Computed values

When trivanadium heptoxide [P2$_1$/c] is calculated with r2SCAN+D4, the ρ is 2.89 g/cm3 and the energy relative to competing phases is 43 meV per atom. Experimentally, V3O7 (C2/c) has a density of 3.46 g/cm³ (single crystal, macroscopic density).